FeSSe [P21/c], evaluated at temperature T = 600 K / r²SCAN / wavenumber below which vibrational modes carry 50% of the heat current: 110 cm⁻¹ / wavenumber below which vibrational modes carry 90% of the heat current: 217 cm⁻¹
magnesium nitride [R-3c], evaluated at temperature T = 600 K / r²SCAN / wavenumber below which vibrational modes carry 50% of the heat current: 137 cm⁻¹ / wavenumber below which vibrational modes carry 90% of the heat current: 356 cm⁻¹